We ran transition-state theory on r2SCAN+rVV10 on the reaction Hf-O-H* + ZrCl4 → Hf-O-ZrCl3* + HCl (next cycle's ligand exchange; following O-H* + HfCl4 → O-HfCl3* + HCl and then O-HfCl3* + H2O → O-HfCl2(OH)* + HCl and then O-HfCl2(OH)* + H2O → O-HfCl(OH)2* + HCl and then O-HfCl(OH)2* + H2O → O-Hf(OH)3* + HCl; the grafted Hf is bonded to one O and one OH of the surface) on α-cristobalite SiO2(101) with single silanols (one OH per surface Si) at 4.9 per nm² (1.63 nm² surface cell) (remark: this method missed its lab check on barriers; a lower path may exist; the products lie above the transition state) and found that its common logarithm of the rate constant in s⁻¹ for the adsorbed reactant to cross the barrier at 100 °C is -2.3, its common logarithm of the rate constant in s⁻¹ for the adsorbed reactant to cross the barrier at 200 °C is 0.9, its common logarithm of the rate constant in s⁻¹ for the adsorbed reactant to cross the barrier at 300 °C is 2.9 and its common logarithm of the rate constant in s⁻¹ for the adsorbed reactant to cross the barrier at 400 °C is 4.4. We ran transition-state theory on r2SCAN+rVV10 on the etch step (*Ge)GeF3 + *Ge-F → *Ge + *Ge + GeF4(g) (GeF4 leaving, with a neighbour's F; once the site has reacted with 2 F2) on F-terminated Ge(110) (one F per surface Ge atom) (1.36 nm² surface cell) (remark: this method missed its lab check on barriers) and found that its common logarithm of the barrier-crossing rate coefficient in s⁻¹ at 25 °C is -5.7, its common logarithm of the barrier-crossing rate coefficient in s⁻¹ at 250 °C is 2.2 and its common logarithm of the barrier-crossing rate coefficient in s⁻¹ at 600 °C is 6.5.